DFT results

At the PBEsol level, Fe₂PtPd₄Ni₅ in Pm shows a density of states within about 0.4 eV of the Fermi level of 1.049 states/eV per atom, a spin polarisation near the Fermi level of -48.42 % and a largest spin moment on one atom of 3.029 μB.
According to PBEsol, Sn₄Ge₄SeSTe₆ in Pm (-1% biaxial strain parallel to (001)) has a volume of 27 Å³ per atom.
At the HSE06 level, Na₂CdSiSeS₃ in Cmc2₁ shows a volume of 22 Å³ per atom.
According to HSE06, SiSn in P3m1 has a theoretical band gap of 1.0 eV.